First-principles data

optB86b-vdW on r²SCAN geometries predicts that Cd_i in zirconium diboride (ZrB2) (P6/mmm) (remark: not checked against measurements; may not be converged with the cell's size; it pushes an atom of B off its site) has a dissolution energy of Cd, referenced to bulk Cd of 10.65 eV.